{"formula": "Sc-terminated ScSi(010) with one Si atom 2.1 Å below the surface replaced by Cl", "case": "axes c < a < b", "xc": "rev-vdW-DF2", "remark": "this method missed its lab check on pure metals; run without spin, though it may be magnetic", "substitution energy of Cl for Si (Cl referenced to gas-phase HCl minus ½ H₂, Si to solid Si) [eV]": 0.60}
{"formula": "gaseous Ta(tBu)F4", "case": "name: (tert-butyl)tetrafluorotantalum", "xc": "PBE0-D3(BJ)//ωB97X-D3(BJ)", "remark": "not checked against measurements", "vertical ionization energy [eV]": 10.04, "adiabatic ionization potential [eV]": 8.57, "vertical electron affinity (VEA) [eV]": 0.37, "adiabatic electron affinity E_ea [eV]": 0.93, "vertical electron detachment energy of the anion [eV]": 1.87}